[DFT (r2SCAN)] CaLaZr₂O₆ [R32]: average DOS within approximately ±0.2 eV of the Fermi level = 0.440 states/eV per atom
[r²SCAN+SOC] V₂Rh₃Ir₃ [P6̄m2]: average DOS within approximately ±0.2 eV of the Fermi level = 0.482 states/eV per atom